Computed values

c-BP, As in an interstitial position, defect charge +1, carrier-phonon scattering not included | PBEsol (partly with r²SCAN force constants) + T-matrix and Boltzmann transport (remark: the same calculation in r2SCAN missed its lab check on dopants that give free carriers; rough, as it's largely extrapolated to long waves; from a small supercell, whose images affect the defect strongly) | lattice part of the thermal conductivity at 300 K with 1 × 10²¹ defects per cm³: 38.5 W/mK
interstitial oxygen beneath the stepped Ru(10-15) surface, O coverage 4.9 atoms/nm² (5 per cell), most weakly bound atom at its most stable site 2.15–4.3 Å below the surface, the rest staying adsorbed | rev-vdW-DF2 (remark: this method missed its lab check on pure metals) | ΔE relative to on-surface O: 3.79 eV
amorphous SiBCN with 8% H (modelled as Si28B24N54C8H10), reaction Si-N + CH3OH → Si-OCH3 + H-N of one molecule with one Si-N bond, at one 1.77 Å bond picked for a low transition state, with the attacked Si bonded to 3 N and 1 C, and the leaving N to 1 H, 1 B and 1 Si at angles of 108° and 146° to the bond | rev-vdW-DF2 on r²SCAN+rVV10 geometries (remark: barely checked against measurements; the glass is a bond-switching model; other bonds change too; this glass's gap and easiest reactions may be those of defects; probably about 0.2 eV too low, to judge by coupled cluster on molecules) | E(TS) − E(free molecule) − E(empty glass): -0.12 eV | activation energy relative to the molecule's lowest-energy state next to the bond: 0.24 eV
FeCl2(10-14) surface, top Fe atom (originally bonded to 5 Cl) carrying 2 py (py = pyridine), A = 1.50 nm² per surface cell | r²SCAN+rVV10 | Bader charge on Fe: 1.35 e | Q_Bader(ligands, total): 0.11 e | distance the Fe atom is displaced outwards: 1.48 Å | shortest Fe–surface bond length: 2.24 Å | number of bonds anchoring the iron atom to the surface that remain: 2
Os2Al3 [I4/mmm], free-standing 0.75 nm diameter [100] nanowire, 10 atoms per repeat, as Al6Os4 | DFT (r2SCAN) (remark: this method missed its lab check on elements' work functions; magnetic here, unlike the bulk, perhaps spuriously) | electron work function: 4.32 eV
cubic In2O3, substitutional Os impurity at the In site, charge +2, spin 3/2, on the In site with 6 O at a mean 2.18 Å, about S6 symmetry, nucleus: In with 6 O at 2.11 to 2.24 Å, 3.86 Å from the atom with the most spin, mean of 6 alike | DD-PBE0 on HSE06 geometries | indium-115 quadrupole coupling constant eQV_zz/h: -139 MHz | local spin population from Voronoi analysis: 0.002 electrons
aqueous cleavage of the Si-Si bond of SiF-Si at a corner of a ten-atom cage cut from silicon and capped with H, as on a (111) face (a cluster model of silicon) by HF with H3O⁺, with 3 extra water molecules treated explicitly, 1 mol L⁻¹ preassembled etchant, via an associative pathway | ωB97M-V/C-PCM//B3LYP-D4 (remark: this method missed its lab check) | ΔG‡ at 25 °C (maximum rise in G from the reactants or any prior minimum): 145.9 kJ mol⁻¹ | log10(k_Eyring/s⁻¹) per bond at 25 °C with 1 mol/L pre-associated etchant: -12.8
antiparallel bilayer of H-WTe2 in AbA CbC stacking, stacking written from the bottom layer up, anion sites capitalized | optB86b-vdW (remark: not checked against measurements) | VBM relative to the vacuum level above: -4.860 eV | CBM energy referenced to the top-surface vacuum level: -3.723 eV
F2 adsorbed on Cl-terminated Si(111), with one Cl on each top Si atom, not dissociated, surface concentration 0.87E14 cm-2 | r²SCAN+rVV10 (remark: at best metastable, as a reacted form is lower in r2SCAN+rVV10) | energy cost of deforming the surface to its adsorbed geometry: 0.00 eV | molecular deformation energy on adsorption: 0.00 eV | adsorbate-surface interaction energy E_int at the adsorbed geometry: -0.10 eV | E_ads,nl (nonlocal dispersion part of the adsorption energy): -0.06 eV | change in zero-point energy upon adsorption: 0.01 eV | ω_max of the adsorbate (harmonic): 962 cm^-1
Ga2O3 in the amorphous phase, Ga atom (bonded to 4 O at 1.80 to 1.90 Å) (the higher in coupling of 2 such), defect-free quenched configuration #8 | r²SCAN with semicore states (remark: such values missed their lab check; a learned potential made the glass) | ⁷¹Ga quadrupolar coupling constant C_Q: 21.3 MHz
GaN (10-10) surface, otherwise clean, reaction H2O(g) + Cl* → OH* + HCl(g) (exchange with a surface group; the molecule's H atom bonds to the surface group's Cl atom, and the rest of the molecule stays on the surface) at a surface Ga atom, H on an adjacent N, 1.32 nm² surface cell | ωB97M-V//r²SCAN+rVV10 (remark: not checked against measurements; no saddle was found) | activation barrier from the adsorbed state: 2.73 eV
boron and lutetium co-doped AlN, rocksalt phase, at 16.7% and 16.7% of the cation sites, respectively, 0 GPa, Al32B8Lu8N48 quasirandom supercell, single configuration | r²SCAN+rVV10 | CN_eff(Al): 4.9 | mean bond distance of Al to its bonded neighbours: 2.004 Å | CN_eff(Lu): 5.6 | mean bond distance of Lu to its bonded neighbours: 2.244 Å | CN_eff(B): 3.0 | mean bond distance of B to its bonded neighbours: 1.491 Å
beta-Si3N4, substitutional Ag impurity at the Si site, charge -2, spin 1/2, about Cs symmetry, nucleus: N with 2 Si at 1.63 to 1.64 Å and 1 Ag at 2.09 Å, 2.09 Å from the atom with the most spin, mean of 2 alike | r²SCAN on HSE06 geometries (remark: in a test radical the isotropic part was over 25% off the all-electron value) | ¹⁴N isotropic hyperfine coupling constant: 4.68 MHz | dipolar hyperfine coupling T of ¹⁴N (A∥ = A_iso + 2T): 2.70 MHz
bare La2O3(0001) in its hexagonal polymorph, ordered monolayer of the amine C4H11N (R-NH2 → RNH2*, R = butyl), Γ = 3.74 molecules nm⁻², 2/cell | rev-vdW-DF2 (remark: this kind of calculation missed its lab check) | monolayer thickness d between the uppermost atoms of the uncoated substrate and of the molecules, neglecting H: 4.5 Å
O dangling bond (backed by one Si) with added H near the interface of amorphous SiO2 on monolayer MoS2, 1.1 Å deep in a-SiO2, measured from interface 1 | HSE06+D3(BJ) (remark: one site in one model; a lower structure may be missing; this method missed its lab check) | ΔE_rxn for passivation against H2 molecules at a mid-gap EF of monolayer MoS2 (negative exothermic): -2.13 eV
HfF4(100) plus one HfF4 unit, ligand transfer F* + Sn(acac)2 → acac* + SnF(acac), which hands acac to the added Hf atom (originally bonded to 6 F), A = 1.52 nm² per surface cell | rev-vdW-DF2//r²SCAN+rVV10 (remark: r2SCAN+rVV10 missed its lab check on barriers; a lower path may exist; a more strongly bound state lies off this path) | maximum energy climb along the path through desorption, from any state to a later one: 1.22 eV